DFT results

Crystal & Space group & Case & Method & Calculated band-gap energy [eV] \\
\hline
ordered Hg₀.₂₅Mg₀.₇₅S₀.₅Se₀.₅(112̄0) & P3m1 & 8.3 Å film & LDA & 2.18 \\